Computed values

Calculations on rutile TiO₂ with 1 Lu_Ti and 1 H_i per 8-f.u. cell (lowest-energy arrangement identified, zero stress, space group P1, ideal rutile cell setting with a ≤ b) with PBEsol (remark: not checked against measurements; undoped rutile TiO2 comes out much too soft; includes local shifts around the defects) yield a site-averaged Ti polar displacement δa of 0.075 Å, a mean polar off-centring of titanium along the b axis of 0.036 Å, an average Ti polar off-centering along c of 0.011 Å and a polarization P from ionic displacements and formal charges of 14.8 μC/cm².
With r2SCAN+rVV10, we obtain for TiO₂ in the rutile structure with Y on 2 of the Ti sites and 1 O site left vacant in 24 formula units (lowest-energy arrangement identified, zero stress, space group P1, ideal rutile cell setting with a ≤ b) (remark: not checked against measurements; the rutile cell can't hold a distortion that may lower it; undoped rutile TiO2 comes out much too soft; includes local shifts around the defects) a site-averaged Ti polar displacement δa of 0.018 Å, a mean polar off-centring of titanium along the b axis of 0.029 Å and an average Ti polar off-centering along c of 0.005 Å.
Calculations on an anatase cell of 8 TiO₂ units in which aluminum replaces 1 of the titanium atoms and chlorine replaces 1 of the oxygen atoms (most favorable arrangement found, P1 symmetry, no external stress, a ≤ b in the ideal anatase frame) with PBEsol (remark: not checked against measurements; includes local shifts around the defects) yield a site-averaged Ti polar displacement δa of 0.044 Å, a mean polar off-centring of titanium along the b axis of 0.020 Å and an average Ti polar off-centering along c of 0.049 Å.
With PBEsol, we obtain for an anatase TiO₂ supercell of 8 formula units with 1 Ti replaced by Be and 2 H added interstitially (most favorable arrangement found, P1 symmetry, no external stress, a ≤ b in the ideal anatase frame) (remark: not checked against measurements; includes local shifts around the defects) a site-averaged Ti polar displacement δa of 0.053 Å, a mean polar off-centring of titanium along the b axis of 0.004 Å, an average Ti polar off-centering along c of 0.055 Å and a polarization P from ionic displacements and formal charges of 13.5 μC/cm².